DFT results

With HSE, we obtain for Sr3Ta6Si4O26 [P-62m] a net spin moment of 0.00 μB/atom.
With r2SCAN+rVV10, we obtain for a (100)-oriented sodium silicide surface [C2/c, monoclinic] a surface energy of 0.33 J/m².
With r²SCAN, we obtain for InCd₂LiSe₄ [Cm, monoclinic] an enthalpy of formation of -0.89 eV/atom.
With r²SCAN, we obtain for Ni₃Co₂ [R3̄m, rhombohedral] an enthalpy of formation of 0.01 eV/atom.
Calculations on AuSbTe [C2/c] with r2SCAN+rVV10 yield an elongation of the equilibrium morphology of 1.09, a flatness of the Wulff polyhedron of 1.57, a percentage area of the main crystallographic form in the equilibrium habit of 45 %, a weighted surface energy of the Wulff shape of 0.51 J/m², a 5 nm particle formation energy of -0.001 eV/atom and a sphericity of the Wulff shape of 0.88.
Calculations on RuPb₃₁Se₃₂ [Fmm2, orthorhombic] with r2SCAN+rVV10 yield an atomic volume of 28.6 Å³ per atom.
With HSE, we obtain for PtOsSb₆ [C2/m, monoclinic] a calculated energy band gap of 0.11 eV.
With r2SCAN+rVV10, we obtain for As₃Se₄ [R3̄m, rhombohedral] a net spin moment of 0.00 μB/atom.